Computed values

Crystal, Symmetry, Theory, Remark, Result
čejkaite (sodium uranyl tricarbonate), Cc, r2SCAN, signs depend on the cell's orientation, piezoelectric stress coefficient e11 0.17 C m⁻²; piezoelectric stress coefficient e12 -0.15 C m⁻²; piezoelectric stress coefficient e13 0.02 C m⁻²; piezoelectric stress coefficient e15 -0.04 C m⁻²; piezoelectric stress coefficient e24 0.03 C m⁻²; piezoelectric stress coefficient e26 -0.21 C m⁻²
BiFe₂ScO₆, R3, r2SCAN+U and HSE06, signs depend on the cell's orientation, piezoelectric stress coefficient e11 0.08 C m⁻²; piezoelectric stress coefficient e14 0.02 C m⁻²; piezoelectric stress coefficient e15 0.68 C m⁻²; piezoelectric stress coefficient e22 0.26 C m⁻²; piezoelectric stress coefficient e31 1.39 C m⁻²; piezoelectric stress coefficient e33 1.92 C m⁻²
KVO(PO4), P212121, r2SCAN+U and HSE06, signs depend on the cell's orientation, piezoelectric stress coefficient e14 -0.11 C m⁻²; piezoelectric stress coefficient e25 -0.09 C m⁻²; piezoelectric stress coefficient e36 -0.07 C m⁻²
KPrSiS4, P21, r2SCAN+rVV10 and r2SCAN, signs depend on the cell's orientation, piezoelectric stress coefficient e14 -0.01 C m⁻²; piezoelectric stress coefficient e16 -0.05 C m⁻²; piezoelectric stress coefficient e21 0.17 C m⁻²; piezoelectric stress coefficient e22 0.77 C m⁻²; piezoelectric stress coefficient e23 -0.04 C m⁻²; piezoelectric stress coefficient e25 -0.02 C m⁻²
Zn2GeSe4, I-42m, r2SCAN, signs depend on the cell's orientation, piezoelectric stress coefficient e14 -0.03 C m⁻²; piezoelectric stress coefficient e36 -0.10 C m⁻²
MgHgSe₂, P3m1, r2SCAN+rVV10 and r2SCAN, signs depend on the cell's orientation, piezoelectric stress coefficient e15 0.19 C m⁻²; piezoelectric stress coefficient e22 -0.03 C m⁻²; piezoelectric stress coefficient e31 0.23 C m⁻²; piezoelectric stress coefficient e33 -0.39 C m⁻²
BaB2O4, R3c, r2SCAN, signs depend on the cell's orientation, piezoelectric stress coefficient e15 0.05 C m⁻²; piezoelectric stress coefficient e22 -0.05 C m⁻²; piezoelectric stress coefficient e31 0.12 C m⁻²; piezoelectric stress coefficient e33 -0.12 C m⁻²
Al₂Se₂S, Imm2, r2SCAN+rVV10 and r2SCAN, signs depend on the cell's orientation, piezoelectric stress coefficient e15 0.14 C m⁻²; piezoelectric stress coefficient e24 0.29 C m⁻²; piezoelectric stress coefficient e31 0.05 C m⁻²; piezoelectric stress coefficient e32 0.09 C m⁻²; piezoelectric stress coefficient e33 0.00 C m⁻²
ZnMnO₂, Pna2₁, r2SCAN+U and HSE06, signs depend on the cell's orientation, piezoelectric stress coefficient e15 0.44 C m⁻²; piezoelectric stress coefficient e24 0.44 C m⁻²; piezoelectric stress coefficient e31 0.58 C m⁻²; piezoelectric stress coefficient e32 0.62 C m⁻²; piezoelectric stress coefficient e33 -1.17 C m⁻²
cubic BAs, F-43m, r2SCAN, signs depend on the cell's orientation, piezoelectric stress coefficient e14 -0.19 C m⁻²
Pb₃ZrTi₂O₉, Cm, r2SCAN, signs depend on the cell's orientation, piezoelectric stress coefficient e11 4.43 C m⁻²; piezoelectric stress coefficient e12 1.74 C m⁻²; piezoelectric stress coefficient e13 0.40 C m⁻²; piezoelectric stress coefficient e15 -1.17 C m⁻²; piezoelectric stress coefficient e24 1.30 C m⁻²; piezoelectric stress coefficient e26 5.09 C m⁻²
Pb₂B₂O₅, P1, r2SCAN, signs depend on the cell's orientation, piezoelectric stress coefficient e31 -0.17 C m⁻²; piezoelectric stress coefficient e32 -0.27 C m⁻²; piezoelectric stress coefficient e33 -0.02 C m⁻²; piezoelectric stress coefficient e34 0.25 C m⁻²; piezoelectric stress coefficient e35 -0.07 C m⁻²; piezoelectric stress coefficient e36 0.03 C m⁻²